{"compound": "Al3 Ni2", "space_group": "No. 164", "system": "H bound to the Ni vacancy", "method": "RPBE on rescaled r2SCAN geometries", "remark": "not checked against measurements", "log₁₀(N_vac/N_host) for a trapped H fraction of 0.5 at T = 100 °C": -4.9, "log₁₀(N_vac/N_host) for a trapped H fraction of 0.5 at T = 400 °C": -3.0, "log₁₀(N_vac/N_host) for a trapped H fraction of 0.5 at T = 800 °C": -2.2}
{"compound": "a-SiO₂ with a surface OH coverage of 4.1 per nm²", "system": "reaction O-H* + WCl5 → O-WCl4* + HCl at a full inhibitor layer of (dimethylamino)trimethylsilane (bound by SiMe3(NMe2) + H* → SiC3H9* + C2H7N; 2.8 per nm²), 1.45 nm² slab cell, gas phase at 10 Pa", "method": "transition-state theory on rev-vdW-DF2//r2SCAN+rVV10", "remark": "not checked against measurements; one patch of a glass that a learned potential made; the slab has a lower form; with estimated vibrations", "log10 of the forward rate constant from the adsorbed state (s⁻¹) at 400 °C": -4.0}